Simulation summary

Compound	Method	Remark	Dissociation energy at 0 K [eV]
the gas-phase dissociation SiH3(OiPr)⁺ → SiH2(OiPr)⁺ + H	ωB97M-V//ωB97X-D3(BJ)	not checked against measurements	0.93
fragmentation pathway [TaClBr2]⁺ → TaBr2 + [Cl]⁺ (gas phase)	ωB97M-V//ωB97X-D3(BJ)	not checked against measurements; a ground state's spin is unsure	10.39